Calculated properties

LiNbI2Br4 in C2 was studied in HSEsol, where its calculated band gap equals 1.59 eV.
Within r²SCAN, K3AgSnS4 in P2/c is found to have a magnetic moment of 0.00 μB per atom.